r²SCAN predicts that orthorhombic K₂Te₃ (space group #62) has a r2SCAN gap without the coupling of 0.83 eV.
r²SCAN predicts that LiAlSi2O6 (space group P21/c) has a r2SCAN gap without the coupling of 6.46 eV.
r²SCAN gives monoclinic C₁₁H₁₆O₆ (space group #4) a r2SCAN gap without the coupling of 4.69 eV.
r²SCAN predicts that LuAM (Lu₄Al₂O₉) has a r2SCAN gap without the coupling of 4.66 eV.
r²SCAN gives KVF6 (space group R-3) a r2SCAN gap without the coupling of 3.53 eV.
r²SCAN predicts that BaCu2ZrS4 (space group I222) has a r2SCAN gap without the coupling of 1.44 eV.
r²SCAN predicts that tetragonal YAgMo₂O₈ (space group #119) has a r2SCAN gap without the coupling of 2.08 eV.
r²SCAN gives cubic ThS₂ (space group #225) a r2SCAN gap without the coupling of 2.93 eV.
r²SCAN gives trigonal Rb₃Lu(PO₄)₂ (space group #164) a r2SCAN gap without the coupling of 5.55 eV.
r²SCAN predicts that orthorhombic PdGeS (space group #29) has a r2SCAN gap without the coupling of 0.27 eV.
r²SCAN gives monoclinic C₁₄H₁₆N₂O₄ (space group #7) a r2SCAN gap without the coupling of 3.29 eV.
r²SCAN predicts that orthorhombic ZnAlF₅ (space group #71) has a r2SCAN gap without the coupling of 6.16 eV.
r²SCAN predicts that rhombohedral TlAc(PO₄)₂ (space group #148) has a r2SCAN gap without the coupling of 3.41 eV.
r²SCAN gives rhombohedral CoIn(BO₃)₂ (space group #148) a r2SCAN gap without the coupling of 2.22 eV.
r²SCAN gives monoclinic C₆H₁₃O₃P (space group #11) a r2SCAN gap without the coupling of 6.40 eV.
r²SCAN predicts that monoclinic SrMo₂O₄(PO₄)₂ (space group #14) has a r2SCAN gap without the coupling of 3.00 eV.
r²SCAN predicts that monoclinic C₁₀H₁₈N₂O₇ (space group #7) has a r2SCAN gap without the coupling of 5.33 eV.
r²SCAN predicts that Y3SbO3 (space group C2/m) has a r2SCAN gap without the coupling of 0.70 eV.
r²SCAN gives orthorhombic NaInP₂S₆ (space group #43) a r2SCAN gap without the coupling of 2.67 eV.
r²SCAN gives triclinic C₂₈H₁₂F₄I₂N₂ (space group #2) a r2SCAN gap without the coupling of 1.79 eV.
r²SCAN predicts that orthorhombic Ca₅Te₃O₁₄ (space group #64) has a r2SCAN gap without the coupling of 2.61 eV.
r²SCAN predicts that tetragonal K₃ZnBr₅ (space group #140) has a r2SCAN gap without the coupling of 4.13 eV.
r²SCAN gives orthorhombic KCaVO₄ (space group #63) a r2SCAN gap without the coupling of 4.08 eV.
r²SCAN predicts that orthorhombic SiSb₂ (space group #55) has a r2SCAN gap without the coupling of 0.62 eV.